First-principles data

DFT-PBEsol predicts that AlIn2P2Sb [Imm2, #44] has a calculated energy gap of 0.3 eV.
DFT-PBEsol gives ordered Mg0.25Zn0.75O [Cm, #8] a formation energy per atom of -1.8 eV/atom.